rVV10 predicts that GeCl₂ [P2₁2₁2₁] has a lowest ω_opt(Γ) (< 0 if imaginary) of 46.21 cm⁻¹.
DFT (PBEsol) predicts that InHgF3 [Pm-3m] has a Poisson's ratio from the Hill-averaged bulk and shear moduli of 0.435.
HSEsol+SOC predicts that Cs₂LiTlCl₆ [Fm3̄m] has a calculated lowest direct bandgap of 2.749 eV.
r2SCAN meta-GGA gives CaLa₂Mg [P4mm] a density ρ of 4.026 g/cm^3, an average nearest-neighbor distance of 3.522 angstrom, a unit-cell parameter a of 3.758 angstrom, a lattice parameter c of 9.994 angstrom and an avg. NN distance at the Mg site (8 neighbors) of 3.474 angstrom.